Simulation summary

r²SCAN gives DyMgIn (P-62m) (remark: 4f moments left out) a net magnetic moment μ of 0.00 μB/atom. r²SCAN predicts that tetragonal B2GaIr5Sc2 (P4/mbm, tetragonal) has a net magnetic moment μ of 0.00 μB/atom. GGA-PBEsol predicts that monoclinic GeLaLiSe4 (P2_1/m, monoclinic) has a net magnetic moment μ of 0.00 μB/atom. r2SCAN+rVV10 gives monoclinic F5K3Pd (C2/m, monoclinic) a net magnetic moment μ of 0.00 μB/atom.